Calculated properties

When ScTiNi2 (P4/mmm, no. 123) is calculated with PET-OMat-S (machine-learned potential), the formation energy is -0.4 eV atom⁻¹.

When TiPtHg (P4/nmm) is calculated with r2SCAN+SOC, the formation energy is -0.5 eV atom⁻¹.